First-principles data

PtAg (P63/mmc) was studied in PBEsol, where its mass per unit volume equals 16.09 g/cm3, its nearest-neighbor distance averaged over all atoms equals 2.770 Å, its a equals 2.770 Å, its cell parameter along the c axis equals 9.411 Å and its mean distance between the platinum site and the 12 closest atoms equals 2.807 Å.
HgIn2S4 (I-4) was studied in r²SCAN, where its mass per unit volume equals 5.057 g/cm3, its nearest-neighbor distance averaged over all atoms equals 2.493 Å, its a equals 5.726 Å, its cell parameter along the c axis equals 11.19 Å and its mean distance between the indium site and the 4 closest atoms equals 2.480 Å. Experiment gives HgIn2S4 (spinel, Fd-3m) a density of 5.79 g/cm³.
Within PBEsol, intermetallic Co5Pt3Pd2 (P2/m) (opposite spins on successive (010) layers) is found to have a mass per unit volume of 14.23 g/cm3 and a nearest-neighbor distance averaged over all atoms of 2.598 Å.
Within LDA, the yttrium aluminum nitride YAlN2 (P-6m2) is found to have a mass per unit volume of 4.427 g/cm3, a nearest-neighbor distance averaged over all atoms of 2.135 Å, an a of 3.698 Å, a cell parameter along the c axis of 4.559 Å and a mean distance between the yttrium site and the 5 closest atoms of 2.193 Å.